DFT results

Crystal  Case  Functional  Remark  Result
a-HfO2 surface (6.7 OH·nm⁻²) in the final state of MoF6 → MoF5* + F* (whose relaxed geometry includes transfer of one O from the surface to Mo)  reaction MoOF5* + H2 → MoHF5(OH)*, 1.19 nm² supercell  r2SCAN+rVV10  one patch of a glass that a learned potential made; the precursor's own reaction is doubtful  Bader charge of the reacting O atom at the transition state -0.89 e; Bader charge of the reacting Mo atom at the transition state 2.98 e
methylated amorphous SiO2 with 2.8 × 10¹⁴ Si-CH3/cm² and 1.4 × 10¹⁴ OH/cm² (SiOCH model)  reaction O-H* + BuCN → O-(BuCN·H)* (BuCN = pentanenitrile), 1.45 nm² supercell  r2SCAN+rVV10  one patch of a glass that a learned potential made; the slab may have a lower form  Bader charge of the reacting O atom at the transition state -1.51 e; Bader charge of the reacting H atom at the transition state 0.57 e; Bader charge of the reacting C atom at the transition state 1.03 e; Bader charge of the reacting N atom at the transition state -1.35 e
amorphous Al2O3 with 7.2×10¹⁴ OH/cm²  reaction Ru(tmm)(CO)3 → Ru(tmm)(CO)2* + CO (Ru(tmm)(CO)3 = tricarbonyl(trimethylenemethane)ruthenium) at a full inhibitor layer of acetylacetone (enol) (bound by Hacac + OH* → C5H7O2* + H2O; 3.6 per nm²), 1.11 nm² supercell  r2SCAN+rVV10  a surface atom is drawn up, over an unknown barrier; an unconfirmed saddle; one patch of a glass that a learned potential made; the slab has a lower form  Bader charge of the reacting O atom at the transition state -1.39 e; Bader charge of the reacting Ru atom at the transition state 0.89 e; Bader charge of the reacting C atom at the transition state 1.13 e
amorphous TiO2 with 4.1×10¹⁴ OH/cm²  reaction Ru(C6H6)(chd) → Ru(C6H6)* + chd (Ru(C6H6)(chd) = (benzene)(1,3-cyclohexadiene)ruthenium), 1.46 nm² supercell  r2SCAN+rVV10  its electronic state is in doubt; one patch of a glass that a learned potential made  Bader charge of the reacting O atom at the transition state -1.19 e; Bader charge of the reacting Ru atom at the transition state 0.81 e
hydroxylated monoclinic ZrO2(-111) facet bearing 4.5 bridging OH groups per square nanometer  reaction O-H* + Zr(NMe2)4 → O-Zr(NMe2)3* + HNMe2 (Zr(NMe2)4 = tetrakis(dimethylamido)zirconium) at a full inhibitor layer of acetic acid (bound by AcOH + OH* → C2H3O2* + H2O; 4.5 per nm²), less one molecule per cell,, 1.33 nm² supercell  r2SCAN+rVV10  an unconfirmed saddle  Bader charge of the reacting O atom at the transition state -1.30 e; Bader charge of the reacting H atom at the transition state 0.59 e; Bader charge of the reacting Zr atom at the transition state 2.40 e; Bader charge of the reacting N atom at the transition state -1.25 e
amorphous Ta2O5 with 4.7 OH per nm²  reaction O-[C3H9Si]* + HfCl4 → O-HfCl3* + [C3H9Si]Cl at a full inhibitor layer of (dimethylamino)trimethylsilane (bound by SiMe3(NMe2) + H* → SiC3H9* + C2H7N; 3.9 per nm²), 1.27 nm² cell  r2SCAN+rVV10  one patch of a glass that a learned potential made; the slab has a lower form  Bader charge of the reacting O atom at the transition state -1.17 e; Bader charge of the reacting Si atom at the transition state 2.90 e; Bader charge of the reacting Hf atom at the transition state 2.42 e; Bader charge of the reacting Cl atom at the transition state -0.69 e
amorphous Si3N4 with surface densities of 4.3 NH2 and 4.3 NH per nm²  reaction [C4H11O3Si]* + Ru(tmm)(CO)3 → [C4H11O3Si]Ru(tmm)(CO)2* + CO (Ru(tmm)(CO)3 = tricarbonyl(trimethylenemethane)ruthenium) at a full inhibitor layer of butyltrihydroxysilane (bound by Si(nBu)(OH)3 + NH2* → SiC4H11O3* + NH3; 3.4 per nm²), less one molecule per cell,, 1.16 nm² supercell  r2SCAN+rVV10  one patch of a glass that a learned potential made; the reference layer relaxed to a lower form; the slab has a lower form  Bader charge of the reacting O atom at the transition state -1.46 e; Bader charge of the reacting Ru atom at the transition state 0.89 e; Bader charge of the reacting C atom at the transition state 1.14 e
(0001) surface of GaN with three quarters of the topmost gallium atoms capped by OH and the remainder by H2O  etch step *Ga + *OH + HCl(g) → *Ga-Cl + H2O(g) (HCl turning OH into H2O), 1.05 nm² surface cell  r2SCAN+rVV10  other bonds change too; the polar slab has an unscreened field; the saddle covers only a later part of the step; the saddle may be that of another motion; the surface is metastable, as it has a lower form  Bader charge of the reacting O atom at the transition state -1.28 e; Bader charge of the reacting Cl atom at the transition state -0.74 e; Bader charge of the reacting H atom at the transition state 0.63 e